Simulation summary

Compound  Symmetry  Case  Theory  Remark  Result  lab value
zinc blende cadmium sulfide  F4̄3m, cubic  -  PBE0  -  theoretical widest gap near the Fermi level 2.759 eV; theoretical gap between filled and empty levels 2.759 eV  band gap 2.42 eV (sphalerite, 298 K)
tetragonal Co₄Ni₅  I4/mmm, tetragonal  (100) surface plane, d_slab = 14.7 Å  SOGGA  -  magnetic moment 1.14 μB/atom  -
zirconium tungstate (ZrW₂O₈)  -  O-site S (1-fold site) in a sheet, site fraction 1/24  DFT-PBEsol  doubtful  ionization potential 7.92 eV  -
rhombohedral Ga₃Al₅Sb₈  R3m, rhombohedral  -  hybrid DFT (HSE06)  -  theoretical widest gap near the Fermi level 1.223 eV; theoretical gap between filled and empty levels 1.223 eV  -
Y2GaSi2  -  (100) film, about 8 Å thick (on the ordered crystal's own axes), with Tb for the outermost Y  DFT-PBEsol  -  magnetic moment 1.19 μB/atom  -
triclinic Te₂As₂S  P1̄, triclinic  sheet, 2L  r²SCAN+D3(BJ)-ATM  -  ionization potential 5.34 eV  -
tetragonal Ca₄SnP  P4/mmm, tetragonal  Sn-site Ga, site fraction 1/4  DFT (r2SCAN)  -  lattice constant a 5.076 Å; lattice constant c 7.131 Å; mean distance from the doped site to its 8 nearest neighbours 3.053 Å; change in volume per atom -0.756 %  -
cubic barium yttrium oxide (BaY₂O₄)  Fd3̄m, cubic  -  WC  -  longitudinal speed of sound in a polycrystal 5.463 km/s; transverse speed of sound in a polycrystal 2.474 km/s; elastic Debye temperature 320.4 K  -